According to GFN1-xTB (tight binding), trigonal InAlP₂ (space group P3m1) (at 2 GPa) has a volume of 23.2 A^3/atom.

According to DFT (PBEsol), Cu2HgSnTe4 (space group I-42m) has a volume of 29.5 A^3/atom.

At the rVV10 level, monoclinic Sn₂Te₂S (space group C2/m) shows a N(E) within ~0.4 eV of EF of 0.519 states/eV per atom and a highest zone-center phonon frequency of the computed cell of 164.9 cm^-1.

At the PET-MAD-S 1.6 (machine-learned potential) level, trigonal BaMgCu₂Al₂ (space group P3̄m1) shows a polycrystalline shear modulus in the Voigt-Reuss-Hill approximation of 31.84 GPa, an isotropic Young's modulus in the Voigt–Reuss–Hill (VRH) scheme of 80.11 GPa, an elastic constant C11 of 117.8 GPa, an elastic constant C12 of 37.61 GPa, an elastic constant C13 of 21.80 GPa and an elastic constant C33 of 102.3 GPa.

According to hybrid DFT (HSE06), hexagonal Mo₃WN₄ (space group P6̄m2) (-1.6% uniaxial strain along [11-20]) has a calculated band gap of 0.00 eV.

According to DFT (r2SCAN), orthorhombic Ge₂Sn₄SiC (space group Amm2) has a N(E) within ~0.4 eV of EF of 0.188 states/eV per atom and a highest zone-center phonon frequency of the computed cell of 489.2 cm^-1.

According to HSEsol, hexagonal MnNbAl (space group P6₃/mmc) has a ΘD (elastic) of 461.7 K.

According to hybrid DFT (HSE06), RuPd3 (space group Pm-3m) has a N(E) within ~0.2 eV of EF of 0.829 states/eV per atom, a mean Fermi speed of 5.252 10⁵ m/s, a polycrystalline shear modulus in the Voigt-Reuss-Hill approximation of 97.23 GPa, an isotropic Young's modulus in the Voigt–Reuss–Hill (VRH) scheme of 253.6 GPa, an elastic constant C11 of 304.6 GPa and an elastic constant C12 of 171.2 GPa.

At the SevenNet-0 (machine-learned potential) level, Heusler Co₂FeIn (space group Fm3̄m) shows a ΔEf of 0.04 eV atom⁻¹.

At the HSE03 level, Rb3AuI2 (space group Immm) shows a volume of 49.8 A^3/atom.

According to DFT (r2SCAN), rhombohedral Hf₂CrMn₃ (space group R3̄m) (+1.5% uniaxial strain along [1-100]) (remark: doubtful) has a volume of 15.7 A^3/atom.

According to DFT (r2SCAN), Cs3TaO2S2 (space group Imm2) (at 1.5 GPa) has a calculated band gap of 3.81 eV.

At the BLYP level, CdSc3N (space group Pm-3m) (remark: without LO-TO splitting) shows a highest-frequency Γ mode without LO–TO splitting of 397 cm^-1.

According to PBEsol+DMFT, hexagonal RuWP₂ (space group P6₃/mmc) has a calculated band gap of 0.00 eV.

At the PET-OMat-S (machine-learned potential) level, orthorhombic ScAgGaSn (space group Pmmm) shows a polycrystalline shear modulus in the Voigt-Reuss-Hill approximation of 31.25 GPa, an isotropic Young's modulus in the Voigt–Reuss–Hill (VRH) scheme of 81.59 GPa, a Poisson's ratio (Hill) of 0.305, a longitudinal acoustic velocity (polycrystalline average) of 3.963 km s⁻¹, a polycrystalline transverse sound velocity of 2.098 km s⁻¹ and a ΘD (elastic) of 257.4 K.

According to PET-OMat-S (machine-learned potential), trigonal RbAu₃Te₂ (space group P3̄m1) has an elastic constant C44 of 5.69 GPa, a Poisson's ratio (Hill) of 0.357, a longitudinal acoustic velocity (polycrystalline average) of 1.123 km s⁻¹, a polycrystalline transverse sound velocity of 0.529 km s⁻¹ and a ΘD (elastic) of 53.22 K.

At the DFT (LDA) level, tetragonal TiSiO₄ (space group I4̄) shows a ΔEf of -3.18 eV atom⁻¹.

According to hybrid DFT (HSE06), monoclinic Cu₂B₂SSe₃ (space group C2) has a calculated band gap of 2.39 eV.

At the PET-OMat-S (machine-learned potential) level, cubic TiCoNiAl (space group F4̄3m) (remark: without LO-TO splitting) shows a highest-frequency Γ mode without LO–TO splitting of 324 cm^-1.

According to PET-OMat-S (machine-learned potential), AuAlS2 (space group C2/c) (remark: without LO-TO splitting) has a highest-frequency Γ mode without LO–TO splitting of 433 cm^-1.

At the HISS level, Ti3WRu2 (space group P4/mmm) shows a calculated band gap of 0.00 eV.

At the DFT (r2SCAN) level, orthorhombic BaCu₂HfS₄ (space group I222) (+2.4% uniaxial strain along [100]) shows a lowest zone-centre optic mode frequency (negative when imaginary) of 24.34 cm^-1, an average high-frequency dielectric constant of 5.851 and an orientationally averaged refractive index in the long-wavelength limit of 2.419.

According to DD-RSH-CAM, monoclinic InGaS₂Te (space group Cc) has a calculated band gap of 3.00 eV.

At the hybrid DFT (HSE06) level, tetragonal BaPt₂As (space group I4̄2d) (-3% uniaxial strain along [110]) shows a volume of 27.5 A^3/atom.